{"formula": "trigonal AlIn5P6", "sg": "P3m1", "xc": "PBE+D3(BJ)", "hole mass (harmonic mean over directions) [m_e]": 0.181}